Task: estimate the HSE06 result for Ti_Al in ordered In0.25Al0.75As (P-43m) (ordered alloy) (remark: less sure for a partly filled d or f shell; this method missed its lab check).
Answer: transition level above valence band (+1/0) 0.50 eV, transition level below conduction band (+1/0) 1.65 eV, transition level above valence band (0/-1) 1.59 eV and transition level below conduction band (0/-1) 0.56 eV

Q: What does HSEsol give for the Sr_La–F_O pair in rhombohedral perovskite LaAlO3 (energetically preferred configuration in each charge state) (remark: not checked against measurements)?
A: The transition level above valence band (+1/0) is 0.06 eV.

Task: estimate the HSE06 result for Cr_Sn in rutile SnO2 (P42/mnm) (energetically preferred configuration in each charge state) (remark: the spin is unsure; not checked against measurements).
Answer: transition level above valence band (+1/0) 0.43 eV, pressure coefficient of the transition level's height above the valence band (+1/0) 8 meV/GPa and pressure coefficient of the transition level's depth below the conduction band (+1/0) 47 meV/GPa

Q: What does DD-RSH-CAM give for interstitial Mn in GaAlSb2 (P-4m2) (an ordered alloy) (remark: a lower state may be missing; spin-orbit coupling matters here, and is left out; less sure for a partly filled d or f shell; this method missed its lab check)?
A: The transition level above valence band (+2/+1) is 0.71 eV and the transition level below conduction band (+2/+1) is 0.45 eV.

Task: estimate the HSE06 result for Fe on W's site beside O on Se's site in free-standing monolayer 2H-WSe2 (remark: such values missed their lab check).
Answer: transition level above valence band (0/-1) 1.12 eV, transition level below conduction band (0/-1) 0.96 eV, transition level relative to the vacuum level (0/-1) -4.36 eV, transition level above valence band (-1/-2) 2.15 eV, transition level below conduction band (-1/-2) -0.08 eV and transition level relative to the vacuum level (-1/-2) -3.32 eV

Task: estimate the r2SCAN+rVV10 with HSE06 band edges + a hydrogenic model with r2SCAN's band mass result for Cu_i in rhombohedral Bi2Se3 (remark: a lower state may be missing; spin-orbit coupling matters here, and is left out; less sure for a partly filled d or f shell; this method missed its lab check).
Answer: transition level above valence band (+1/0) 0.81 eV and transition level below conduction band (+1/0) 0.00 eV

Task: estimate the DD-r2SCAN result for H_i in zinc-blende BAs (net magnetization 1 μB (q = 0), 0 μB (q = -1), metastable geometry for q = 0).
Answer: transition level above valence band (0/-1) 0.67 eV and transition level below conduction band (0/-1) 1.21 eV

Q: What does HSE06 give for Al on Si's site next to interstitial H in α-quartz SiO2 (P3221) (net spin 1 μB at charge +1 and 0 μB at charge 0)?
A: The transition level above valence band (+1/0) is 0.19 eV and the transition level below conduction band (+1/0) is 7.63 eV.